Simulation summary

crystal  system  theory  remark  transition level below conduction band (+1/-1, counting only the hydride at -1) [eV]
H_i in low-density a-InGaZnO4 (ρ = 5.53 g/cm³)  per-site values, averaged  HSE06  a learned potential made the glass; not checked against measurements; the RPA puts such levels lower in energy  -0.70